DFT results

At the RPBE level, the (301) surface of TiRh8 (I4/mmm) (remark: on (301), next to Rh) shows a RPBE activation energy for CH4 dissociation from the gas phase of 0.936 eV and a DFT-RPBE transition state energy for dissociative chemisorption of CH4 of 0.94 eV. At the RPBE level, L12 TaIr3 (111) (Pm-3m) (remark: on (111), next to Ir) shows a RPBE activation energy for CH4 dissociation from the gas phase of 1.019 eV and a DFT-RPBE transition state energy for dissociative chemisorption of CH4 of 1.02 eV. At the RPBE level, EuCuGa2 (010) (Cmcm) (remark: on (010), C next to Eu, H to Eu and Ga) shows a RPBE activation energy for CH4 dissociation from the gas phase of 1.10 eV, a DFT-RPBE transition state energy for dissociative chemisorption of CH4 of 1.10 eV and a RPBE dissociative adsorption energy of CH4 (adjacent fragments) of 0.59 eV. According to RPBE, KCuSn3 (103) (I4mm) (remark: on the first side of (103), next to Cu) has a RPBE activation energy for CH4 dissociation from the gas phase of 1.829 eV and a DFT-RPBE transition state energy for dissociative chemisorption of CH4 of 1.83 eV. At the RPBE level, the (001) surface of BaPdGe2 (Pmmn) (remark: on (001), C next to Ba, H to Ba and Ge) shows a RPBE activation energy for CH4 dissociation from the gas phase of 1.43 eV, a DFT-RPBE transition state energy for dissociative chemisorption of CH4 of 1.43 eV and a RPBE dissociative adsorption energy of CH4 (adjacent fragments) of 1.15 eV. At the RPBE level, hexagonal hafnium diboride (10-11) (remark: on (10−11), C next to Hf, H to B and Hf) shows a RPBE activation energy for CH4 dissociation from the gas phase of 1.057 eV, a DFT-RPBE transition state energy for dissociative chemisorption of CH4 of 1.06 eV and a RPBE dissociative adsorption energy of CH4 (adjacent fragments) of 0.29 eV. According to RPBE, the (01-1) surface of Ta3Ni7 (P-1) (remark: on (01−1), next to Ni) has a RPBE activation energy for CH4 dissociation from the gas phase of 0.775 eV and a DFT-RPBE transition state energy for dissociative chemisorption of CH4 of 0.77 eV. At the RPBE level, Y5AuTe4 (001) (I4/m) (remark: on (001), C next to Y, H to Au and Y) shows a RPBE activation energy for CH4 dissociation from the gas phase of 1.213 eV, a DFT-RPBE transition state energy for dissociative chemisorption of CH4 of 1.21 eV and a RPBE dissociative adsorption energy of CH4 (adjacent fragments) of 0.32 eV. According to RPBE, the (010) surface of Hf5Ge4 (Pnma) (remark: on (010), next to Hf) has a RPBE activation energy for CH4 dissociation from the gas phase of 1.148 eV, a DFT-RPBE transition state energy for dissociative chemisorption of CH4 of 1.15 eV and a RPBE dissociative adsorption energy of CH4 (adjacent fragments) of -0.03 eV. According to RPBE, CoPt8 (301) (I4/mmm) (remark: on (301), next to Pt) has a RPBE activation energy for CH4 dissociation from the gas phase of 1.07 eV, a DFT-RPBE transition state energy for dissociative chemisorption of CH4 of 1.07 eV and a RPBE dissociative adsorption energy of CH4 (adjacent fragments) of 0.44 eV.